FeVSe2 in No. 115 (at 600 K) was studied in r2SCAN+rVV10, where its median heat-carrier speed in the least thermally conductive direction equals 1.1 km/s and its median lifetime of heat-carrying phonons along the direction of lowest thermal conductivity equals 28 ps.
Electrons in the conduction band of BiMgO2F in No. 99 was studied in HSE06 + spin-orbit coupling, where its thermopower at 900 K for a doping level of 1e+18 cm⁻³ equals -536 μV K⁻¹, its thermopower at 900 K for a doping level of 1e+19 cm⁻³ equals -339 μV K⁻¹ and its thermopower at 900 K for a doping level of 1e+20 cm⁻³ equals -153 μV K⁻¹.
ScAlO3 perovskite (at 300 K) was studied in DFT (r2SCAN), where its phonon frequency below which 50% of the heat is carried equals 110 1/cm and its phonon frequency below which 90% of the heat is carried equals 348 1/cm.
Within r2SCAN+U, TaMo2O6 in No. 102 (remark: has imaginary modes; without LO-TO splitting) is found to have a maximum zone-center phonon frequency (no LO-TO splitting) of 808 1/cm.
Within DFT (r2SCAN), LaInO3 in No. 185 (at 600 K) is found to have a frequency at 50% cumulative lattice thermal conductivity for 100 nm grains of 63 1/cm and a frequency at 90% cumulative lattice thermal conductivity for 100 nm grains of 140 1/cm.
Sr3Fe2TeO9 in No. 164 was studied in r2SCAN+U and HSE06, where its εs equals 27.5.
Aurivillius-phase Bi2NbO5F in No. 29 was studied in DFT (r2SCAN) (remark: signs depend on the cell's orientation), where its e15 equals -6.48 C m⁻², its e24 equals 0.49 C m⁻², its e31 equals -5.21 C m⁻², its e32 equals -2.60 C m⁻² and its e33 equals -5.79 C m⁻².
Sr2Zn3As2O2 in I4/mmm was studied in DFT (r2SCAN), where its wavenumber of the most intense infrared band equals 276 1/cm, its integrated molar absorption coefficient of the strongest IR band equals 1593 km/mol, its IR intensity summed over all modes equals 4802 km/mol and its maximum polar LO phonon wavenumber equals 491 1/cm.